First-principles data

With r²SCAN, we obtain for La2ZrRh4As3 in P-4m2 an unscreened Drude plasma frequency ħω_p of 1.84 eV, a lowest unscreened intraband plasma energy over electric-field directions of 1.62 eV, a lowest plasmon energy ħω_pl of 14.30 eV, a solar absorptivity of the opaque material of 52 %, a visible transmittance T_vis at a film thickness of 10 nm of 27 % and a hyperbolic bandwidth of 0.00 eV. Calculations on Bi2CoTiO6 in R3 with r²SCAN+U yield a mean combined spin moment of each Co atom and the polarization it induces of 3 μ_B.